DFT results

## Hf2SnSb3 [P-4m2]
r2SCAN results
density of states within about 0.2 eV of the Fermi level: 0.336 states/eV per atom